DFT results

ZrV3Mo2N6 [P3m1], neutral Zr vacancy, 48-site supercell
functional: r2SCAN
N(E) within ~0.4 eV of EF: 0.543 states/eV per atom

Ta2S3, thin film exposing the (110) face, around 11 angstroms thick, outermost tantalum swapped out for molybdenum
functional: HSE06
largest on-site spin moment: 0.602 Bohr magnetons

CaCdI4 [C2/m]
functional: LDA
electron effective mass m*: 0.30 m0

Ga4Al2P3As3 [P-4m2]
functional: SCAN
remark: doubtful: it includes the strain energy of another functional's geometry
formation energy: -0.49 eV per atom

NbNiSi2 [P4/nmm], (100) surface, 5.3 Å film
functional: r2SCAN
surface energy γ: 2.46 J/m^2

AgCu [R-3m], (11-20) slab, t_film = 5.5 Å
functional: r2SCAN
surface energy γ: 1.21 J/m^2

Ba4PtP, thin film exposing the (001) face, thickness ≈ 10 Å, indices referred to the ordered cell, Au substituted for the outermost Pt
functional: PBEsol
WF: 2.39 eV

Cs2AuAs [Cmcm]
functional: DD-RSH-CAM
computed widest gap in the density of states around EF: 1.753 eV
computed HOMO-LUMO energy gap ΔEHL: 1.753 eV

ZrCoZn [P-62m], (10-10) slab, t_film = 17.6 Å
functional: r2SCAN
surface energy γ: 2.01 J/m^2

H2InAsO5 [P-1]
functional: M05-2X
computed widest gap in the density of states around EF: 8.038 eV
computed HOMO-LUMO energy gap ΔEHL: 8.038 eV

NbAuSe2 [P63/mmc], (10-10) slab, t_film = 8.9 Å
functional: r2SCAN
surface energy γ: 0.80 J/m^2

Ca2LaZn2Ga2 [R-3m], (11-20) slab, t_film = 11.1 Å
functional: PBEsol
remark: doubtful: the cells may differ in a second way, such as a distortion that only some of them made, so their differences needn't come from the stated change
N(E) within ~0.2 eV of EF: 0.679 states/eV per atom

ZrBrCl [P21/m]
functional: PET-OMat-S+D3(BJ) (machine-learned potential)
formation energy: -1.74 eV per atom

orthorhombic rhodium monogermanide, (0 0 1) slab, t_film = 6.5 Å
functional: PET-OMAD-S (machine-learned potential)
surface energy γ: 1.68 J/m^2

In3Al3P5Sb [Pm], Pb atom occupying an In lattice site (next to 4 P), 1 of 6 replaced
functional: PBEsol
substitution energy: 1.38 eV

Ti2MoAl, thin film exposing the (110) face, ~14 Å thick
functional: r2SCAN
N(E) within ~0.2 eV of EF: 0.872 states/eV per atom

tungsten digermanide [I4/mmm], Ag atom occupying a W lattice site, 1 of 9 replaced
functional: PET-MAD-S 1.6 (machine-learned potential)
substitution energy: 2.41 eV

In2SiSTe2 [Fmm2]
functional: TM
N(E) within ~0.4 eV of EF: 0.419 states/eV per atom

MgCd2Hg2Te5 [R3m], (11-20) surface, 4.6 Å film
functional: HSE06
computed min. direct gap: 2.512 eV

LaAuO [P4/nmm], (101) surface, 14.1 Å film
functional: HSE12s
ionisation energy: 4.15 eV

Rh2Ni3, thin film exposing the (001) face, slab thickness ca. 13 Å, Miller indices {110} in the underlying cubic lattice, Co substitution at the outermost Ni positions
functional: vdW-DF-cx
N(E) within ~0.2 eV of EF: 1.540 states/eV per atom
spin polarization P close to the Fermi level: -19.63 %
largest on-site spin moment: 1.832 Bohr magnetons

SrCrF5 [C2/c], neutral F vacancy (site 1 of 3), 28-site supercell
functional: r2SCAN
average outward relaxation of the first-neighbor shell around the defect: -0.017 Å
largest displacement of a host atom: 0.179 Å

Zr2Ge [P31m]
functional: MS0
N(E) within ~0.4 eV of EF: 0.729 states/eV per atom

Sr2N2I [C2/c], O substituting for N, 1 in 12
functional: r2SCAN+D3(BJ)
N(E) within ~0.4 eV of EF: 0.365 states/eV per atom